Computed values

r²SCAN gives Y4InN3 [P63/mmc] (spin-orbit: if heavy) an Allen-Dynes logarithmic average frequency ω_ln (r2SCAN, any SOC correction included) of 11.8 meV, a clean-limit λ_L (r2SCAN, SOC-corrected where applicable) of 64 nm, an intrinsic coherence length ξ_0 (r²SCAN, SOC-corrected where applicable) of 3177 nm, a relative width of the superconducting gap distribution on the Fermi surface in r2SCAN, with any spin-orbit coupling correction of 320 % and a λ × mean-squared phonon energy from r2SCAN (SOC correction included, if any) of 222 meV².